DFT results

Crystal, Space group, Method, Result
intermetallic ScNiRh₄Ga₂, P4/mmm, r2SCAN + spin-orbit coupling, rhodium orbital moment m_orb for S ∥ c 0.015 μB; m_L(Rh) with spins along the a direction 0.010 μB
MnPdPtCu, F-43m, r2SCAN + spin-orbit coupling, μ_orb of Pt (spins ∥ [110]) 0.018 μB
fergusonite NbGdO₄, -, r2SCAN + spin-orbit coupling, m_orb(Gd) for M ∥ b 0.015 μB; Gd orbital magnetic moment (spin quantization axis along [0.49 0 1]) 0.014 μB
intermetallic RhPdPt₂, P4/mmm, r2SCAN + spin-orbit coupling, rhodium orbital moment m_orb for S ∥ c 0.097 μB; palladium orbital moment m_orb for S ∥ c 0.002 μB; platinum orbital moment m_orb for S ∥ c 0.088 μB; m_L(Rh) with spins along the a direction 0.075 μB; m_L(Pd) with spins along the a direction -0.010 μB; m_L(Pt) with spins along the a direction 0.096 μB